- methylated a-SiO<sub>2</sub> representing SiOCH, with surface densities of 2.8 nm⁻² for Si-CH<sub>3</sub> and 1.4 nm⁻² for OH, PH3 adsorbed, slab cell with a surface area of 1.45 nm²: transition-state theory on rev-vdW-DF2//r2SCAN+rVV10 (remark: not checked against measurements; one patch of a glass that a learned potential made; the slab may have a lower form) Arrhenius desorption activation energy of the intact molecule at 250 °C 0.29 eV, log10 of the molecular desorption rate constant in s⁻¹ at 150 °C 10.9, log10 of the molecular desorption rate constant in s⁻¹ at 250 °C 11.6, log10 of the molecular desorption rate constant in s⁻¹ at 350 °C 12.1, log10 of the molecular desorption rate constant in s⁻¹ at 450 °C 12.4
- pristine W(110), methoxo(methyl)bis(methylcyclopentadienyl)hafnium adsorbed on a full inhibitor layer of 3-hexyne (bound by hexyne → C6H9* + ½ H2; 3.4 per nm²), less one molecule per cell,, slab cell with a surface area of 1.48 nm²: transition-state theory on rev-vdW-DF2//r2SCAN+rVV10 (remark: not checked against measurements; with estimated vibrations) Arrhenius desorption activation energy of the intact molecule at 250 °C 0.71 eV, log10 of the molecular desorption rate constant in s⁻¹ at 150 °C 10.2, log10 of the molecular desorption rate constant in s⁻¹ at 250 °C 11.9, log10 of the molecular desorption rate constant in s⁻¹ at 350 °C 13.0
- amorphous HfO2 with 6.7 OH per nm², (cyclopentadienyl)tris(dimethylamido)hafnium adsorbed on a full inhibitor layer of methanesulfonic acid (bound by MeSO3H + OH* → CH3SO3* + H2O; 4.2 per nm²), 1.19 nm² cell: transition-state theory on r2SCAN+rVV10 (remark: not checked against measurements; one patch of a glass that a learned potential made; with estimated vibrations) Arrhenius desorption activation energy of the intact molecule at 250 °C 0.66 eV, log10 of the prefactor of molecular desorption in s⁻¹ at 250 °C 19.1, log10 of the molecular desorption rate constant in s⁻¹ at 150 °C 11.3, log10 of the molecular desorption rate constant in s⁻¹ at 250 °C 12.8
- pristine Mo(110), diethyl sulfide adsorbed, slab cell with a surface area of 1.12 nm²: transition-state theory on rev-vdW-DF2//r2SCAN+rVV10 (remark: this method missed its lab check on desorption) Arrhenius desorption activation energy of the intact molecule at 250 °C 2.05 eV, log10 of the molecular desorption rate constant in s⁻¹ at 150 °C -7.2, log10 of the molecular desorption rate constant in s⁻¹ at 250 °C -2.5, log10 of the molecular desorption rate constant in s⁻¹ at 350 °C 0.7, log10 of the molecular desorption rate constant in s⁻¹ at 450 °C 2.9
- amorphous Al<sub>2</sub>O<sub>3</sub> with 7.2×10¹⁴ OH/cm², HfCl4 adsorbed on a full inhibitor layer of acetylacetone (enol) (bound by Hacac + OH* → C5H7O2* + H2O; 3.6 per nm²), slab cell with a surface area of 1.11 nm²: transition-state theory on HSE06-D3(BJ)//r2SCAN+rVV10 (remark: not checked against measurements; one patch of a glass that a learned potential made; the slab has a lower form; with estimated vibrations) Arrhenius desorption activation energy of the intact molecule at 250 °C 1.61 eV, log10 of the molecular desorption rate constant in s⁻¹ at 150 °C -2.1, log10 of the molecular desorption rate constant in s⁻¹ at 250 °C 1.6, log10 of the molecular desorption rate constant in s⁻¹ at 350 °C 4.0
- bare Ru(0001), tetrakis(dimethylamido)hafnium adsorbed on a full inhibitor layer of trichloro(propyl)silane (bound by Si(nPr)Cl3 → SiC3H7Cl* + 2 Cl*; 1.3 per nm²), 1.57 nm² cell: transition-state theory on rev-vdW-DF2//r2SCAN+rVV10 (remark: not checked against measurements; the inhibitors move aside, over an unknown barrier; with estimated vibrations) Arrhenius desorption activation energy of the intact molecule at 250 °C 1.42 eV, log10 of the molecular desorption rate constant in s⁻¹ at 150 °C 6.6, log10 of the molecular desorption rate constant in s⁻¹ at 250 °C 9.9, log10 of the molecular desorption rate constant in s⁻¹ at 350 °C 12.1
- TiN(111) surface with a full O monolayer at bulk-continuation N sites, one in three O present as O-H, MoO2Br2 adsorbed, slab cell with a surface area of 0.93 nm²: transition-state theory on rev-vdW-DF2//r2SCAN+rVV10 (remark: not checked against measurements; crowded by its periodic images; the adsorbed molecule is an ion) Arrhenius desorption activation energy of the intact molecule at 250 °C 0.98 eV, log10 of the molecular desorption rate constant in s⁻¹ at 150 °C 5.9, log10 of the molecular desorption rate constant in s⁻¹ at 250 °C 8.2, log10 of the molecular desorption rate constant in s⁻¹ at 350 °C 9.7, log10 of the molecular desorption rate constant in s⁻¹ at 450 °C 10.7
- NH<sub>2</sub>/NH-terminated amorphous Si<sub>3</sub>N<sub>4</sub> (4.3 NH<sub>2</sub>/nm², 4.3 NH/nm²), (ethylcyclopentadienyl)(pyrrolyl)ruthenium adsorbed on a full inhibitor layer of acetic acid (bound by AcOH + NH2* → C2H3O2* + NH3; 4.3 per nm²), less one molecule per cell,, slab cell with a surface area of 1.16 nm²: transition-state theory on rev-vdW-DF2//r2SCAN+rVV10 (remark: not checked against measurements; one patch of a glass that a learned potential made; the slab has a lower form; with estimated vibrations) Arrhenius desorption activation energy of the intact molecule at 250 °C 0.79 eV, log10 of the molecular desorption rate constant in s⁻¹ at 150 °C 8.5, log10 of the molecular desorption rate constant in s⁻¹ at 250 °C 10.3, log10 of the molecular desorption rate constant in s⁻¹ at 350 °C 11.5
- pristine Cu(100), (dimethylamino)trimethylsilane adsorbed, slab cell with a surface area of 1.01 nm²: transition-state theory on optB88-vdW//r2SCAN+rVV10 (remark: not checked against measurements) Arrhenius desorption activation energy of the intact molecule at 250 °C 0.83 eV, log10 of the molecular desorption rate constant in s⁻¹ at 150 °C 8.0, log10 of the molecular desorption rate constant in s⁻¹ at 250 °C 9.9, log10 of the molecular desorption rate constant in s⁻¹ at 350 °C 11.2, log10 of the molecular desorption rate constant in s⁻¹ at 450 °C 12.1